In3Al3As2Sb4 in P3m1 by DFT (PBEsol) → VRH shear modulus G 25.03 GPa, Young's modulus E in the Hill approximation 64.68 GPa, single-crystal elastic constant C11 87.81 GPa, single-crystal elastic constant C12 38.70 GPa, single-crystal elastic constant C13 27.37 GPa, single-crystal elastic constant C33 104.6 GPa
LiVC2O6 in R-3 by r2SCAN meta-GGA → VRH shear modulus G 47.69 GPa, Young's modulus E in the Hill approximation 119.9 GPa, single-crystal elastic constant C11 202.7 GPa, single-crystal elastic constant C12 58.93 GPa, single-crystal elastic constant C13 32.85 GPa, single-crystal elastic constant C33 118.0 GPa